hydrogenated amorphous silicon carbonitride (SiCN:H) with 39% H (modelled as Si36N22C28H54), reaction Si-CH3 + CH3OH → Si-OCH3 + CH4 of one molecule with one Si-CH3 bond, at one 1.86 Å bond picked as typical, with the attacked Si bonded to 3 N and 1 C, and the leaving C to 3 H and 1 Si at angles of 109°, 112° and 113° to the bond; r2SCAN+rVV10 (remark: the glass is a bond-switching model); computed Γ-point band gap of the cell before the molecule is introduced: 3.94 eV; computed E$_{g}$(Γ) of the cell in the reactant complex: 3.93 eV; computed zone-center band gap of the transition-state supercell: 3.92 eV; computed E$_{g}$(Γ) of the product cell: 3.96 eV